First-principles data

With phonons alone in r²SCAN, at 300 K, we obtain for NaLiAu (space group Imma, no. 74) a mean free path of electrons at 300 K in r2SCAN of 17.4 nm.
With phonons alone in r²SCAN, at 300 K, we obtain for CaTaB4 (space group P6/mmm, no. 191) a mean free path of electrons at 300 K in r2SCAN of 8.3 nm.
Calculations on TiNb2Au2 (space group I4mm, no. 107) with phonons alone in r²SCAN, at 300 K yield a mean free path of electrons at 300 K in r2SCAN of 5.3 nm.
With phonons alone in r²SCAN, at 300 K, we obtain for SrPdH2 (space group P4/mbm, no. 127) a mean free path of electrons at 300 K in r2SCAN of 18.2 nm.
With phonons alone in r²SCAN, at 300 K, we obtain for CaNi2P2 (space group I4/mmm, no. 139) a mean free path of electrons at 300 K in r2SCAN of 9.9 nm.
Calculations on LaGa2Al2 (space group I4/mmm, no. 139) with phonons alone in r²SCAN, at 300 K yield a mean free path of electrons at 300 K in r2SCAN of 6.7 nm.
Calculations on ThB2C (space group Pmma, no. 51) with phonons alone in r²SCAN, at 300 K yield a mean free path of electrons at 300 K in r2SCAN of 15.5 nm.
Calculations on NaTi2CO2 (space group P-3m1) with phonons alone in r²SCAN, at 300 K yield a mean free path of electrons at 300 K in r2SCAN of 6.1 nm.
Calculations on Lu2InH2 (space group I4/mmm, no. 139) with phonons alone in r²SCAN, at 300 K yield a mean free path of electrons at 300 K in r2SCAN of 9.8 nm.
Calculations on CaPdGa3 (space group Cmcm, no. 63) with phonons alone in r²SCAN, at 300 K yield a mean free path of electrons at 300 K in r2SCAN of 11.3 nm.
With phonons alone in r²SCAN, at 300 K, we obtain for antiperovskite Sc3SnC a mean free path of electrons at 300 K in r2SCAN of 8.0 nm.
With phonons alone in r²SCAN, at 300 K, we obtain for HfGe2 (space group Cmcm, no. 63) a mean free path of electrons at 300 K in r2SCAN of 9.6 nm.
Calculations on CaZn2Al2 (space group I4/mmm) with phonons alone in r²SCAN, at 300 K yield a mean free path of electrons at 300 K in r2SCAN of 14.7 nm.
With phonons alone in r²SCAN, at 300 K, we obtain for LuIn3 (space group Pm-3m, no. 221) a mean free path of electrons at 300 K in r2SCAN of 10.2 nm.
With phonons alone in r²SCAN, at 300 K, we obtain for rocksalt ZrC a mean free path of electrons at 300 K in r2SCAN of 21.1 nm.
Calculations on LaMgCu2 (space group P6_3/mmc, no. 194) with phonons alone in r²SCAN, at 300 K yield a mean free path of electrons at 300 K in r2SCAN of 4.0 nm.
With phonons alone in r²SCAN, at 300 K, we obtain for MgPt2Be (space group P4/mmm, no. 123) a mean free path of electrons at 300 K in r2SCAN of 29.7 nm.
With phonons alone in r²SCAN, at 300 K, we obtain for ScPd3Ag (space group Cmmm) a mean free path of electrons at 300 K in r2SCAN of 29.3 nm.
Calculations on PtTe2 (space group P-3m1, no. 164) with phonons alone in r²SCAN, at 300 K yield a mean free path of electrons at 300 K in r2SCAN of 8.4 nm.
Calculations on NiSi (space group Pmmn, no. 59) with phonons alone in r²SCAN, at 300 K yield a mean free path of electrons at 300 K in r2SCAN of 15.5 nm.
Calculations on LaIrSi3 (space group I4mm, no. 107) with phonons alone in r²SCAN, at 300 K yield a mean free path of electrons at 300 K in r2SCAN of 7.8 nm.
With phonons alone in r²SCAN, at 300 K, we obtain for Zr2CBi (space group P6_3/mmc, no. 194) a mean free path of electrons at 300 K in r2SCAN of 6.3 nm.
With phonons alone in r²SCAN, at 300 K, we obtain for ScMgRhPt (space group P4/nmm, no. 129) a mean free path of electrons at 300 K in r2SCAN of 24.3 nm.
With phonons alone in r²SCAN, at 300 K, we obtain for Sc2B3H (space group R-3m, no. 166) a mean free path of electrons at 300 K in r2SCAN of 10.2 nm.
With phonons alone in r²SCAN, at 300 K, we obtain for Y2PSe (space group R-3m, no. 166) a mean free path of electrons at 300 K in r2SCAN of 10.1 nm.
With phonons alone in r²SCAN, at 300 K, we obtain for SrYPt2Sb2 (space group P-3m1, no. 164) a mean free path of electrons at 300 K in r2SCAN of 8.5 nm.
With phonons alone in r²SCAN, at 300 K, we obtain for Li2PdSn (space group F-43m, no. 216) a mean free path of electrons at 300 K in r2SCAN of 11.5 nm.
With phonons alone in r²SCAN, at 300 K, we obtain for NaLi2PdAg2 (space group P4/mmm, no. 123) a mean free path of electrons at 300 K in r2SCAN of 24.0 nm.
With phonons alone in r²SCAN, at 300 K, we obtain for CaNiAsH (space group P3m1) a mean free path of electrons at 300 K in r2SCAN of 7.9 nm.
With phonons alone in r²SCAN, at 300 K, we obtain for Ac2Ir2I (space group P63/mmc) a mean free path of electrons at 300 K in r2SCAN of 2.2 nm.
With phonons alone in r²SCAN, at 300 K, we obtain for YMgHgCd (space group F-43m, no. 216) a mean free path of electrons at 300 K in r2SCAN of 13.1 nm.
With phonons alone in r²SCAN, at 300 K, we obtain for Mo2AlSi3 (space group P4mm) a mean free path of electrons at 300 K in r2SCAN of 6.0 nm.